First-principles data

| Formula | Symmetry | Case | Theory | Result |
|---|---|---|---|---|
| Sc2Ni5B4 | Pbam, orthorhombic | - | DFT-PBE | unit-cell edge length a 8.442 angstrom; lattice parameter b 9.257 angstrom; cell length c 2.900 angstrom |
| carbon (C) | - | 2D form, isotropic in-plane strain of +2.4% | DFT-PBEsol | energy relative to the unstrained structure 36.97 meV per atom; mean in-plane 2D stress (positive = tensile) 9.080 N/m |
| bcc nickel | - | - | PET-OMat-S (machine-learned potential) | E − E_fcc 90.23 meV per atom |
| HfNiSi2 | Pmn2_1, orthorhombic | (001) plane strained biaxially by +0.5% | DFT-PBEsol | unit-cell edge length a 3.849 angstrom; lattice parameter b 5.644 angstrom; cell length c 5.107 angstrom; crystallographic density D_x 8.780 g/cm3; mean nearest-neighbor separation 2.443 angstrom; shortest Ni–neighbor distance in the first coordination shell 2.360 angstrom |